Computed values

r²SCAN gives monoclinic Ti$_5$ScN$_4$ (10$\bar{1}$) (C2/m) an E$_{vac}$ − E$_F$ of 3.64 eV.
r²SCAN predicts that tetragonal Ni$_2$CaAs$_2$ (103) (I4/mmm) (spin polarisation off) has an E$_{vac}$ − E$_F$ of 4.02 eV.
r²SCAN gives rhombohedral Zr$_2$Hf$_5$Ca$_3$N$_{10}$ (0001) (R$\bar{3}$m) an E$_{vac}$ − E$_F$ of 3.30 eV.
r²SCAN+rVV10 predicts that orthorhombic OsGe$_2$ (201) (Cmce) has an E$_{vac}$ − E$_F$ of 4.63 eV.
r²SCAN predicts that the (11-22) surface of Y6Zr3NbSn6 (P312) has an E$_{vac}$ − E$_F$ of 3.58 eV.
r²SCAN gives the (10-14) surface of W2Mo2C3O2 (R-3m) an E$_{vac}$ − E$_F$ of 5.54 eV.
r²SCAN gives trigonal Ac$_3$O$_4$ (0001) (P$\bar{3}$1m) an E$_{vac}$ − E$_F$ of 2.99 eV.
r²SCAN gives the (100) surface of Ru2Nb3O10 (Pna21) an E$_{vac}$ − E$_F$ of 5.80 eV.
r²SCAN predicts that the (001) surface of Ba2Pt2ZnIn (P-4m2) has an E$_{vac}$ − E$_F$ of 1.85 eV.
r²SCAN gives orthorhombic PdSi (012) an E$_{vac}$ − E$_F$ of 4.64 eV.
r²SCAN predicts that trigonal Ti$_4$Al$_2$N$_3$ (01$\bar{1}$3) (P$\bar{3}$m1) has an E$_{vac}$ − E$_F$ of 3.39 eV.
r²SCAN predicts that orthorhombic AlNiCu$_2$ (100) (Pmma) (spin polarisation off) has an E$_{vac}$ − E$_F$ of 4.87 eV.
r²SCAN+rVV10 predicts that cubic ScTe (100) (Fm$\bar{3}$m) has an E$_{vac}$ − E$_F$ of 3.53 eV.
r²SCAN gives orthorhombic Hf$_6$N (001) (Pmma) an E$_{vac}$ − E$_F$ of 3.67 eV.
r²SCAN gives the (10-11) surface of La3Ge2 (R-3) an E$_{vac}$ − E$_F$ of 2.73 eV.
r²SCAN+rVV10 gives orthorhombic Ta$_5$CrTe$_4$ (010) (Cmmm) (spin polarisation off) an E$_{vac}$ − E$_F$ of 3.86 eV.
r²SCAN gives the (010) surface of MnFe5Al6 (Cmmm) an E$_{vac}$ − E$_F$ of 4.59 eV.
r²SCAN gives orthorhombic Fe$_2$GeB$_2$ (041) (Cmmm) an E$_{vac}$ − E$_F$ of 4.58 eV.
r²SCAN gives monoclinic Au$_6$HfY (100) (P2$_1$/m) an E$_{vac}$ − E$_F$ of 4.39 eV.
GGA-PBEsol gives monoclinic In$_4$Ni$_4$LaBa (40$\bar{1}$) (P2/m) (spin polarisation off) an E$_{vac}$ − E$_F$ of 3.67 eV.
r²SCAN predicts that tetragonal CrZrSi (001) (P4/nmm) has an E$_{vac}$ − E$_F$ of 2.99 eV.
r²SCAN+rVV10 gives tetragonal Ta$_2$Te (001) (P4/nmm) an E$_{vac}$ − E$_F$ of 3.79 eV.
r²SCAN predicts that rhombohedral Cd$_6$Ag$_8$Pd$_3$Ba$_2$ (10$\bar{1}$1) (R$\bar{3}$m) has an E$_{vac}$ − E$_F$ of 3.31 eV.
r²SCAN+rVV10 gives the (0001) surface of Hf2NI2 (P-3c1) an E$_{vac}$ − E$_F$ of 3.18 eV.
r²SCAN gives trigonal Al$_2$Ti$_4$C$_3$ (0001) (P$\bar{3}$m1) an E$_{vac}$ − E$_F$ of 4.29 eV.
r²SCAN gives monoclinic IrLa$_4$O$_7$ (20$\bar{3}$) (C2/m) an E$_{vac}$ − E$_F$ of 3.57 eV.
r²SCAN predicts that trigonal Sn$_2$Ni$_2$Mn (0001) (P$\bar{3}$m1) has an E$_{vac}$ − E$_F$ of 4.42 eV.
r²SCAN+rVV10 gives orthorhombic SnAu$_4$Cu$_2$Pd$_3$ (151) (Cmmm) an E$_{vac}$ − E$_F$ of 5.03 eV.
r²SCAN predicts that tetragonal ZnNi$_2$Fe (110) (I4/mmm) has an E$_{vac}$ − E$_F$ of 4.21 eV.
r²SCAN+rVV10 predicts that hexagonal Bi$_3$Nb$_2$Sc$_3$ (0001) (P6$_3$/mcm) has an E$_{vac}$ − E$_F$ of 3.55 eV.
r²SCAN gives the (011) surface of MoRe2B (Cmcm) an E$_{vac}$ − E$_F$ of 4.94 eV.
r²SCAN gives the (312) surface of Mo6Cu3Zn2Al13 (Pmmm) an E$_{vac}$ − E$_F$ of 4.50 eV.